DFT results

Formula	Case	Theory	Remark	Interlayer shear frequency ω$_{S}$ in the rigid-layer model [1/cm]	Rigid-layer LBM frequency [1/cm]
a parallel bilayer of HfSe2 in AbC BcA stacking	sites lettered from the bottom, anions in capitals	rev-vdW-DF2	not checked against measurements	8.6	26.2